Relaxed structures from a DFT study of interstitial Li at the As core of the perfect 60° dislocation in GaAs (F-43m)

They can include metastable forms and reference structures, such as a clean host or a free molecule. Learned potentials proposed many of the starting structures, and made any amorphous part.

The defect in the dipole's cell (As288Ga288Li, charge +2, net moment 1 μB), relaxed in r2SCAN:
577
Lattice="18.9511 -19.7375 -0.8986 22.6495 19.7375 0.508 0 0 16.0337" pbc="T T T"
As 24.822 -0.43 -0.215
As 23.015 -3.703 0.022
Ga 18.351 -2.874 0.01
Ga 25.323 -2.866 0.024
Ga 23.18 -6.167 0.147
As 16.107 -3.743 0.091
As 20.643 -16.853 0.204
Ga 23.015 -16.011 0.204
As 23.184 -13.548 0.235
As 25.603 -10.265 0.236
Ga 20.925 -9.448 0.221
As 20.873 -6.986 0.164
As 27.956 -6.913 0.215
Ga 16.27 -6.196 0.22
As 30.337 -3.43 0.195
Ga 11.623 -3.246 0.151
Ga 16.124 -16.04 0.26
As 16.278 -13.587 0.318
Ga 25.544 -12.752 0.258
Ga 18.577 -12.738 0.26
As 18.622 -10.281 0.261
Ga 27.948 -9.428 0.282
Ga 30.299 -5.985 0.279
Ga 14.075 -9.512 0.378
As 14.024 -7.088 0.373
As 11.784 -10.298 0.497
Ga 32.878 -2.736 0.494
Ga 9.46 -6.404 0.587
As 7.148 -7.062 0.701
As 9.428 -4.005 0.693
As 40.432 -0.434 0.656
As 33.505 -0.317 0.734
Ga 35.916 0.444 0.688
As 36.463 2.867 0.831
Ga 5.167 -2.852 0.859
Ga 1.198 0.449 1.041
Ga 32.139 3.965 1.002
Ga 34.444 7.032 0.951
As 5.737 -0.426 1.056
Ga 8.145 0.411 1.101
As 8.825 2.795 1.148
As 29.903 3.107 1.14
As 32.13 6.353 1.052
Ga 29.809 10.264 1.149
Ga 27.563 7.07 1.235
As 27.518 9.49 1.248
Ga 11.355 3.521 1.337
As 11.314 6.044 1.284
Ga 13.662 6.948 1.349
As 13.659 9.461 1.288
Ga 22.977 10.285 1.348
Ga 25.33 13.591 1.33
Ga 25.45 3.744 1.416
As 18.412 6.167 1.421
As 25.314 6.188 1.353
Ga 20.721 6.992 1.41
As 20.672 9.452 1.379
Ga 16.007 10.284 1.357
As 23.028 12.742 1.374
As 16.065 12.768 1.358
Ga 18.426 13.562 1.396
As 25.503 16.047 1.409
As 16.267 2.866 1.497
As 23.214 2.864 1.514
Ga 18.579 3.707 1.511
As 18.623 16.025 1.454
Ga 20.997 16.867 1.459
As 14.425 -0.486 1.656
Ga 16.704 0.43 1.693
Ga 23.627 0.428 1.749
As 21.368 -0.434 1.774
As 28.271 -0.356 1.783
Li 11.701 -1.159 1.889
As 19.523 -3.711 2.033
Ga 21.801 -2.875 1.997
As 26.604 -3.652 2.072
Ga 14.93 -2.928 2.064
Ga 28.95 -2.767 2.128
Ga 30.27 0.903 2.068
Ga 19.533 -16.016 2.215
Ga 22.034 -12.725 2.24
As 22.091 -10.26 2.228
Ga 24.42 -9.445 2.23
As 17.421 -7.008 2.223
As 24.387 -6.97 2.167
Ga 19.702 -6.168 2.16
Ga 26.715 -6.13 2.195
As 17.203 -16.884 2.25
As 19.708 -13.558 2.256
Ga 15.183 -12.743 2.337
As 29.115 -10.3 2.31
Ga 17.484 -9.459 2.269
As 31.476 -6.878 2.315
As 12.717 -3.821 2.291
As 15.206 -10.309 2.364
Ga 12.846 -6.274 2.362
Ga 10.636 -9.531 2.521
Ga 33.855 -6.116 2.458
As 34.016 -3.633 2.505
As 10.597 -7.124 2.575
Ga 36.453 -2.86 2.565
Ga 6.074 -6.214 2.736
As 36.973 -0.43 2.68
Ga 39.354 0.421 2.669
As 6.166 -3.775 2.831
Ga 8.467 -3.103 2.773
Ga 32.573 0.729 2.781
Ga 35.464 3.785 2.854
As 35.54 6.208 2.934
As 2.285 -0.409 3.032
As 33.173 3.084 2.975
As 9.078 -0.727 3.071
Ga 4.661 0.45 3.063
As 5.202 2.878 3.103
Ga 30.997 7.111 3.079
As 30.962 9.515 3.133
Ga 7.637 3.649 3.153
Ga 28.763 3.903 3.162
As 7.754 6.132 3.172
As 28.718 6.31 3.222
Ga 10.129 6.918 3.265
As 24.114 9.46 3.344
Ga 12.488 10.333 3.272
Ga 26.395 10.305 3.27
As 26.426 12.744 3.315
As 12.689 2.772 3.381
As 26.599 2.916 3.427
As 14.889 6.154 3.378
As 21.886 6.166 3.419
Ga 17.222 6.988 3.413
Ga 24.166 7.011 3.362
As 17.185 9.459 3.37
Ga 19.515 10.274 3.383
As 19.574 12.737 3.397
Ga 21.903 13.569 3.389
Ga 24.432 16.895 3.429
As 19.773 2.869 3.542
Ga 15.022 3.683 3.465
Ga 22.05 3.712 3.504
As 22.1 16.027 3.451
Ga 13.256 0.362 3.631
As 17.891 -0.432 3.745
Ga 20.162 0.424 3.732
Ga 27.045 0.501 3.736
As 24.823 -0.428 3.795
As 23.015 -3.702 4.03
Ga 18.334 -2.872 4.007
Ga 25.323 -2.864 4.033
As 16.089 -3.741 4.089
As 20.645 -16.853 4.21
Ga 23.017 -16.013 4.212
As 23.186 -13.549 4.243
As 25.604 -10.264 4.246
Ga 20.926 -9.447 4.229
As 20.873 -6.985 4.172
As 27.956 -6.912 4.225
Ga 16.263 -6.191 4.22
Ga 23.181 -6.165 4.155
As 30.337 -3.43 4.203
Ga 16.124 -16.042 4.267
As 16.279 -13.589 4.324
Ga 25.545 -12.752 4.27
Ga 18.577 -12.737 4.267
As 18.623 -10.279 4.269
Ga 27.949 -9.427 4.295
Ga 30.299 -5.984 4.289
Ga 14.063 -9.481 4.366
As 14.003 -7.047 4.354
Ga 11.645 -3.056 4.396
As 11.185 -0.652 4.413
As 11.782 -10.288 4.503
Ga 32.878 -2.736 4.502
Ga 9.466 -6.378 4.615
As 7.157 -7.051 4.719
As 9.466 -3.987 4.739
As 40.434 -0.436 4.66
As 33.505 -0.317 4.742
Ga 35.915 0.445 4.695
As 36.463 2.867 4.838
Ga 5.176 -2.855 4.867
Ga 1.202 0.448 5.041
Ga 32.14 3.968 5.01
Ga 34.444 7.04 4.957
As 5.735 -0.436 5.061
Ga 8.151 0.361 5.078
As 29.904 3.109 5.148
As 32.132 6.357 5.06
As 8.828 2.766 5.152
Ga 27.564 7.074 5.244
Ga 29.813 10.275 5.161
Ga 11.354 3.495 5.334
As 11.314 6.03 5.289
As 13.658 9.459 5.297
As 27.522 9.495 5.258
Ga 25.333 13.591 5.337
Ga 25.449 3.746 5.425
As 18.412 6.167 5.431
As 25.315 6.19 5.362
Ga 13.656 6.945 5.359
Ga 20.72 6.993 5.419
As 20.673 9.452 5.387
Ga 16.006 10.282 5.366
Ga 22.977 10.286 5.356
As 23.03 12.742 5.382
As 16.065 12.767 5.366
Ga 18.426 13.562 5.404
As 25.509 16.045 5.412
As 16.266 2.859 5.507
As 23.213 2.865 5.524
Ga 18.573 3.707 5.522
As 18.623 16.025 5.462
Ga 20.997 16.866 5.465
As 14.467 -0.511 5.677
Ga 16.706 0.42 5.717
As 21.356 -0.432 5.778
As 28.273 -0.354 5.791
Ga 23.618 0.427 5.754
As 19.513 -3.708 6.034
Ga 21.793 -2.874 6.001
As 26.604 -3.651 6.081
Ga 14.943 -2.932 6.087
Ga 28.951 -2.766 6.137
Ga 30.271 0.905 6.077
Ga 19.533 -16.016 6.221
Ga 22.034 -12.725 6.246
As 22.091 -10.26 6.236
Ga 24.42 -9.444 6.239
As 17.415 -7.004 6.226
As 24.387 -6.969 6.175
Ga 19.696 -6.165 6.164
Ga 26.715 -6.129 6.204
As 17.204 -16.887 6.256
As 19.708 -13.558 6.263
Ga 15.181 -12.735 6.335
As 29.116 -10.308 6.319
Ga 17.481 -9.456 6.274
As 31.475 -6.88 6.324
As 15.199 -10.298 6.353
Ga 12.869 -6.29 6.388
As 12.766 -3.871 6.363
Ga 10.636 -9.529 6.532
Ga 33.854 -6.117 6.466
As 34.015 -3.634 6.513
As 10.61 -7.127 6.588
Ga 36.451 -2.86 6.572
Ga 6.068 -6.211 6.749
As 36.973 -0.432 6.686
Ga 39.354 0.419 6.672
As 6.155 -3.777 6.847
Ga 8.451 -3.088 6.792
Ga 32.575 0.73 6.789
Ga 35.465 3.787 6.861
As 35.54 6.211 6.939
As 2.276 -0.411 7.037
As 33.174 3.086 6.982
As 9.058 -0.725 7.105
Ga 4.649 0.446 7.059
As 5.2 2.872 7.11
Ga 30.996 7.111 7.088
As 30.963 9.514 7.142
Ga 7.64 3.631 7.154
Ga 28.763 3.903 7.17
As 7.756 6.12 7.178
As 28.718 6.31 7.23
Ga 10.131 6.905 7.27
Ga 12.486 10.33 7.28
Ga 26.393 10.304 7.279
As 26.423 12.742 7.325
As 12.671 2.729 7.37
As 26.599 2.916 7.435
As 14.881 6.138 7.384
As 21.885 6.165 7.428
Ga 17.213 6.979 7.421
Ga 24.165 7.01 7.37
As 17.181 9.453 7.378
As 24.113 9.458 7.353
Ga 19.512 10.27 7.391
As 19.572 12.734 7.404
Ga 21.901 13.567 7.395
Ga 24.433 16.893 7.432
Ga 14.997 3.659 7.468
Ga 22.047 3.711 7.513
As 22.1 16.025 7.457
Ga 13.148 0.276 7.556
As 19.77 2.867 7.55
Ga 20.164 0.423 7.748
Ga 27.043 0.501 7.742
As 17.898 -0.435 7.764
As 24.82 -0.428 7.8
As 23.012 -3.701 8.035
Ga 18.343 -2.872 8.021
Ga 25.321 -2.864 8.039
As 16.103 -3.743 8.11
As 20.641 -16.854 8.217
Ga 23.014 -16.013 8.215
As 23.184 -13.549 8.25
Ga 20.925 -9.446 8.235
As 20.871 -6.985 8.176
As 27.956 -6.914 8.233
Ga 16.267 -6.192 8.234
Ga 23.178 -6.165 8.161
As 30.337 -3.431 8.212
Ga 16.125 -16.043 8.271
As 16.279 -13.59 8.322
Ga 25.545 -12.756 8.274
Ga 18.577 -12.738 8.273
As 18.622 -10.28 8.273
As 25.604 -10.267 8.253
Ga 27.948 -9.43 8.3
Ga 30.299 -5.985 8.297
Ga 14.073 -9.509 8.375
As 14.022 -7.087 8.363
Ga 11.64 -3.045 8.379
As 11.137 -0.675 8.434
As 11.784 -10.295 8.512
Ga 32.879 -2.736 8.511
Ga 9.466 -6.382 8.621
As 7.156 -7.056 8.726
As 9.468 -3.997 8.742
As 40.426 -0.436 8.667
As 33.507 -0.317 8.749
Ga 35.918 0.444 8.703
As 36.463 2.867 8.844
Ga 5.158 -2.858 8.875
Ga 1.191 0.449 9.044
Ga 32.139 3.965 9.018
Ga 34.443 7.035 8.966
As 5.688 -0.438 9.073
Ga 8.095 0.34 9.072
As 32.131 6.354 9.068
As 8.809 2.743 9.163
As 29.904 3.106 9.155
Ga 29.811 10.271 9.169
Ga 11.338 3.458 9.321
As 11.312 6.007 9.296
Ga 27.563 7.072 9.252
As 13.655 9.452 9.305
As 27.52 9.492 9.266
Ga 25.326 13.587 9.345
Ga 25.449 3.745 9.433
As 18.407 6.159 9.438
As 25.314 6.189 9.37
Ga 13.65 6.934 9.363
Ga 20.715 6.988 9.427
As 20.669 9.447 9.395
Ga 16.002 10.278 9.373
Ga 22.973 10.282 9.364
As 23.024 12.739 9.39
As 16.062 12.764 9.374
Ga 18.423 13.56 9.411
As 25.496 16.041 9.423
As 16.254 2.845 9.511
As 23.213 2.864 9.531
Ga 18.562 3.697 9.529
As 18.62 16.023 9.468
Ga 20.993 16.865 9.47
As 14.428 -0.525 9.676
Ga 16.675 0.4 9.723
As 21.366 -0.434 9.787
As 28.27 -0.356 9.799
Ga 23.624 0.427 9.763
As 19.523 -3.711 10.044
Ga 21.8 -2.875 10.011
As 26.602 -3.652 10.088
Ga 14.941 -2.925 10.101
Ga 28.948 -2.767 10.144
Ga 30.27 0.901 10.083
Ga 19.533 -16.018 10.23
As 22.088 -10.261 10.244
Ga 24.418 -9.445 10.245
As 17.423 -7.009 10.235
As 24.385 -6.97 10.182
Ga 19.701 -6.167 10.174
Ga 26.713 -6.131 10.211
As 17.201 -16.883 10.265
As 19.706 -13.559 10.272
Ga 15.187 -12.755 10.342
Ga 22.032 -12.725 10.254
As 29.115 -10.311 10.325
Ga 17.485 -9.461 10.283
As 31.475 -6.882 10.332
As 12.776 -3.919 10.321
As 15.212 -10.326 10.356
Ga 12.875 -6.33 10.38
Ga 10.634 -9.54 10.54
Ga 33.854 -6.118 10.474
As 34.016 -3.634 10.521
As 10.607 -7.138 10.595
Ga 36.453 -2.86 10.581
As 36.975 -0.431 10.696
Ga 39.357 0.421 10.684
Ga 6.064 -6.218 10.753
Ga 8.445 -3.102 10.784
Ga 32.574 0.728 10.796
As 6.148 -3.784 10.851
Ga 35.464 3.783 10.869
As 35.541 6.204 10.947
As 2.25 -0.411 11.045
As 33.173 3.082 10.99
As 9.014 -0.733 11.108
Ga 4.609 0.454 11.059
As 5.191 2.873 11.116
Ga 30.995 7.104 11.095
As 30.961 9.506 11.149
Ga 7.633 3.633 11.153
Ga 28.762 3.899 11.178
As 7.752 6.12 11.185
As 28.717 6.306 11.238
Ga 10.128 6.901 11.269
Ga 12.485 10.328 11.286
Ga 26.39 10.301 11.286
As 26.418 12.738 11.332
As 12.664 2.72 11.388
As 26.598 2.913 11.442
As 14.878 6.133 11.391
As 21.884 6.164 11.435
Ga 17.211 6.975 11.428
Ga 24.163 7.008 11.378
As 17.178 9.449 11.386
As 24.11 9.456 11.36
Ga 19.509 10.267 11.399
As 19.568 12.732 11.413
Ga 21.896 13.565 11.403
Ga 24.416 16.891 11.437
Ga 14.999 3.654 11.474
Ga 22.046 3.71 11.52
As 22.088 16.023 11.465
Ga 13.238 0.302 11.63
As 19.77 2.865 11.555
As 17.906 -0.438 11.761
As 24.822 -0.43 11.81
Ga 20.17 0.422 11.752
Ga 27.044 0.499 11.751
As 23.014 -3.703 12.046
Ga 18.35 -2.873 12.028
Ga 25.322 -2.865 12.049
As 16.111 -3.747 12.111
As 20.641 -16.853 12.228
Ga 23.013 -16.013 12.224
Ga 20.924 -9.447 12.246
As 20.871 -6.985 12.188
As 27.955 -6.914 12.24
Ga 16.273 -6.199 12.241
Ga 23.179 -6.166 12.171
As 30.336 -3.431 12.219
Ga 16.124 -16.041 12.285
As 16.277 -13.587 12.341
As 23.183 -13.549 12.259
Ga 25.543 -12.754 12.28
Ga 18.576 -12.738 12.284
As 18.621 -10.28 12.285
As 25.602 -10.266 12.261
Ga 27.948 -9.431 12.306
As 14.042 -7.13 12.346
Ga 30.298 -5.986 12.304
Ga 11.666 -3.196 12.346
As 11.187 -0.814 12.346
Ga 14.084 -9.543 12.373
As 11.786 -10.305 12.518
Ga 32.879 -2.736 12.519
Ga 9.458 -6.402 12.628
As 7.148 -7.068 12.731
As 9.448 -4.013 12.746
As 40.429 -0.435 12.682
Ga 35.917 0.444 12.712
As 33.506 -0.317 12.758
Ga 5.14 -2.857 12.866
As 36.463 2.867 12.855
Ga 32.139 3.962 13.026
Ga 34.443 7.027 12.973
As 5.655 -0.43 13.063
Ga 8.045 0.341 13.059
Ga 1.196 0.449 13.065
As 32.13 6.35 13.076
As 8.796 2.738 13.167
As 29.903 3.104 13.164
Ga 29.806 10.26 13.175
Ga 11.323 3.476 13.322
As 11.308 6.015 13.302
Ga 27.561 7.067 13.259
As 13.655 9.453 13.312
As 27.515 9.487 13.273
Ga 25.448 3.742 13.441
As 18.409 6.163 13.445
As 25.312 6.186 13.378
Ga 13.652 6.936 13.369
Ga 20.718 6.989 13.434
As 20.669 9.448 13.403
Ga 16.003 10.278 13.381
Ga 22.973 10.282 13.372
As 23.021 12.738 13.397
As 16.063 12.764 13.382
Ga 18.424 13.56 13.421
Ga 25.321 13.586 13.35
As 25.483 16.041 13.425
As 16.263 2.848 13.517
As 23.212 2.863 13.539
Ga 18.57 3.702 13.535
As 18.621 16.024 13.48
Ga 20.995 16.866 13.484
As 14.477 -0.504 13.722
Ga 16.724 0.408 13.73
As 21.363 -0.435 13.797
As 28.271 -0.357 13.808
Ga 23.623 0.426 13.772
Ga 21.799 -2.876 14.022
As 19.521 -3.71 14.056
As 26.603 -3.652 14.097
Ga 14.965 -2.927 14.102
Ga 30.27 0.9 14.093
Ga 19.533 -16.017 14.241
As 17.42 -7.009 14.249
As 24.386 -6.97 14.192
Ga 19.7 -6.167 14.185
Ga 26.714 -6.131 14.219
Ga 28.95 -2.768 14.153
As 17.202 -16.884 14.277
As 19.707 -13.558 14.282
Ga 22.033 -12.725 14.264
As 22.089 -10.261 14.253
As 29.115 -10.307 14.333
Ga 17.482 -9.46 14.295
Ga 24.418 -9.445 14.254
As 31.475 -6.88 14.34
As 12.846 -4.03 14.275
Ga 15.183 -12.743 14.361
As 15.203 -10.309 14.385
Ga 12.909 -6.424 14.373
Ga 10.632 -9.553 14.546
Ga 33.854 -6.117 14.482
As 34.015 -3.634 14.53
As 10.613 -7.152 14.595
Ga 36.452 -2.86 14.591
As 36.973 -0.43 14.706
Ga 39.354 0.421 14.696
Ga 6.051 -6.234 14.755
As 6.101 -3.798 14.849
Ga 8.385 -3.128 14.771
Ga 32.574 0.728 14.806
Ga 35.464 3.784 14.879
As 33.173 3.083 15
As 35.54 6.206 14.958
As 8.858 -0.722 15.106
As 2.274 -0.41 15.065
Ga 4.644 0.454 15.089
As 5.195 2.878 15.128
Ga 30.993 7.1 15.104
As 11.249 -0.989 15.152
Ga 7.632 3.64 15.156
Ga 28.761 3.897 15.187
As 7.752 6.126 15.193
As 28.715 6.304 15.246
As 30.958 9.501 15.157
Ga 10.127 6.908 15.278
Ga 12.486 10.33 15.294
Ga 26.387 10.296 15.293
As 26.408 12.732 15.339
As 12.664 2.797 15.407
As 14.886 6.148 15.399
As 21.884 6.164 15.443
Ga 17.22 6.984 15.436
Ga 24.163 7.006 15.386
As 17.183 9.456 15.395
As 24.108 9.454 15.369
Ga 19.514 10.272 15.408
As 19.572 12.735 15.422
Ga 21.901 13.568 15.414
As 26.597 2.912 15.451
Ga 15.026 3.676 15.483
Ga 22.049 3.711 15.528
As 22.097 16.026 15.478
Ga 24.429 16.894 15.454
Ga 13.232 0.416 15.622
As 19.773 2.867 15.564
As 17.911 -0.437 15.78
Ga 20.176 0.424 15.767
Ga 27.044 0.498 15.76
